Simulation summary

Task: estimate the r2SCAN result for CaIrInSn (Amm2).
Answer: formation energy -0.61 eV/atom